Calculated properties

compound, space group, case, functional, remark, specific surface energy [J m⁻²]
orthorhombic LaPt₂Ge, "Pnma, no. 62", "(100) slab, 11.4 Å thick layer", PET-OMat-S (machine-learned potential), -, 1.14
LaCoPO, P4/nmm, "(100) surface, 7.8 Å film", PET-OMat-S (machine-learned potential), -, 0.94
SrSnS2, P21/m, "(001) surface, 11.8 Å film", PET-OMat-S (machine-learned potential), -, 0.31
monoclinic In₅GaSb₆, "C2, no. 5", "(100) slab, 13.7 Å thick layer", HISS+SOC, doubtful: it includes the strain energy of another functional's geometry, 0.49
tetragonal Hf₂WSi₂, "P4/mbm, no. 127", "(100) slab, 6.6 Å thick layer", r2SCAN meta-GGA, -, 2.77
TiSi, Cmcm, "(010) surface, 4.7 Å film", vdW-DF2, -, 1.32
TaRu2In, Fm-3m, "(110) surface, 6.7 Å film", WC, doubtful: it includes the strain energy of another functional's geometry, 2.39
hexagonal KZnP, "P6₃/mmc, no. 194", "(112̄0) slab, 8.1 Å thick layer", r2SCAN meta-GGA, -, 0.58
Ir3Ga2Al, P4/mmm, "(101) surface, 8.6 Å film", HSE06 hybrid DFT, doubtful: it includes the strain energy of another functional's geometry, 2.24
monoclinic MgCdZnTe₃, "Cm, no. 8", "(010) slab, 8.9 Å thick layer", r2SCAN+SOC, doubtful: it includes the strain energy of another functional's geometry, 0.30
orthorhombic Au₅Ag₆Cu, "Immm, no. 71", "(001) slab, 18.1 Å thick layer", vdW-DF2, doubtful: it includes the strain energy of another functional's geometry, 0.46
trigonal CdHgSSe, "P3m1, no. 156", "(112̄0) slab, 4.2 Å thick layer", PET-OMat-S (machine-learned potential), -, 0.15
Ta3Ag2, I4/mmm, "(110) surface, 9.5 Å film", HISS, doubtful: it includes the strain energy of another functional's geometry, 2.08
monoclinic In₂Au₂Sn, "P2₁/m, no. 11", "(010) slab, 7.1 Å thick layer", PET-OMAD-S (machine-learned potential), -, 0.69
orthorhombic BaIrAs₂, "Cmcm, no. 63", "(001) slab, 9.0 Å thick layer", DFT-LDA, doubtful: it includes the strain energy of another functional's geometry, 1.02
tetragonal Ni₃Fe, "P4/nmm, no. 129", "(100) slab, 4.9 Å thick layer", r2SCAN+rVV10, doubtful: it includes the strain energy of another functional's geometry, 2.86
hexagonal Ti₃Ni₃Ge₂Si, "P6̄2m, no. 189", "(101̄0) slab, 10.7 Å thick layer", DFT-LDA, doubtful: it includes the strain energy of another functional's geometry, 2.64
cubic MoCoGa, "F4̄3m, no. 216", "(110) slab, 11.8 Å thick layer", WC, doubtful: it includes the strain energy of another functional's geometry, 2.70
orthorhombic Cu₂SnS₃, "Cmc2₁, no. 36", "(100) slab, 17.0 Å thick layer", AM05, doubtful: it includes the strain energy of another functional's geometry, 0.29
NiAu4Ag, P4/mmm, "(101) surface, 11.1 Å film", r2SCAN+rVV10, -, 1.62
cubic Nb₂VW, "Fm3̄m, no. 225", "(110) slab, 4.5 Å thick layer", r2SCAN meta-GGA, -, 2.60
cubic SrGeF₆, "Fm3̄m, no. 225", "(110) slab, 11.9 Å thick layer", HISS, doubtful: it includes the strain energy of another functional's geometry, 0.56
trigonal InGa₃Al₂N₆, "P31m, no. 157", "(101̄0) slab, 9.6 Å thick layer", HSE06 hybrid DFT, -, 2.08
tetragonal MgScHf, "P4/nmm, no. 129", "(100) slab, 6.3 Å thick layer", r2SCAN meta-GGA, -, 1.43